Computed values

1. single Cu adatom on the Ta_0.75Si_0.25 top layer of Ta(110): r2SCAN+rVV10 (remark: not checked against measurements; probably depends on the cell's size; the added element's arrangement is assumed) activation barrier for atomic exchange between the adatom and the surface layer 0.614 eV
2. isolated Co adatom on Cu(110): RPBE (remark: the same calculation in r2SCAN+rVV10 missed its lab check on barriers; the adatom is metastable, as it's lower once it enters or rearranges the surface) activation barrier for atomic exchange between the adatom and the surface layer 0.300 eV
3. single W adatom on the Mo_0.75Sb_0.25 top layer of Mo(110): RPBE (remark: not checked against measurements; the adatom is metastable, as it's lower once it enters or rearranges the surface; it may sink or react before it hops; the adatom is partly embedded, or the surface buckles under it; the added element's arrangement is assumed) activation barrier for atomic exchange between the adatom and the surface layer 0.298 eV
4. isolated Si adatom on Zr(0001): RPBE (remark: the same calculation in r2SCAN+rVV10 missed its lab check on barriers; probably depends on the cell's size; the program warned about an electronic state; the slab's magnetism may be an artefact) activation barrier for atomic exchange between the adatom and the surface layer 0.697 eV